DFT results

Compound & Space group & System & Functional & Remark & Formation energy [eV] \\
\hline
barium gold sulfide BaAu$_2$S$_2$ & No. 141 & neutral Ba-site vacancy, μ_Ba at the Ba-rich limit & r2SCAN+rVV10 & - & 7.1 \\
tetragonal GeO$_2$ & - & neutral Ge-site vacancy, μ_Ge at the Ge-rich limit & r2SCAN meta-GGA & - & 11.7 \\
Hf$_2$AlC MAX phase & - & neutral C-site vacancy, μ_C at the C-rich limit & r2SCAN meta-GGA & - & 3.6 \\
α-MnTe & - & neutral Mn-site vacancy, μ_Mn at the Mn-rich limit & r2SCAN+rVV10 & - & 0.9 \\
Dy-Pd-Ga compound Dy$_4$PdGa$_{12}$ & No. 229 & neutral Ga-site vacancy, under gallium-rich conditions, 12d position at fractional coordinates 0.25, 0, 0.5 & r2SCAN meta-GGA & - & 1.1 \\
iron germanide Fe$_{13}$Ge$_3$ & No. 221 & neutral Ge-site vacancy, μ_Ge at the Ge-rich limit & r2SCAN meta-GGA & ends as Fe on Ge's site beside a vacancy of Fe & 1.2 \\
ruthenium boride Ru$_2$B$_3$ & No. 194 & neutral B-site vacancy, under boron-rich conditions, on the 2c site at fractional coordinates 1/3, 2/3, 0.25 & r2SCAN meta-GGA & - & 0.7 \\
Mo-Al compound MoAl$_5$ & No. 182 & neutral Mo-site vacancy, μ_Mo at the Mo-rich limit & r2SCAN meta-GGA & - & 3.4 \\